{"compound": "HCOO-covered Ir(100)", "system": "supercell area of 1.19 nm²", "method": "rev-vdW-DF2", "remark": "a forced packing, past saturation", "Φ at 10.9 adsorbates per nm² [eV]": 7.40, "q_Bader per adsorbate (average, 10.9 nm⁻²) [e]": -0.42}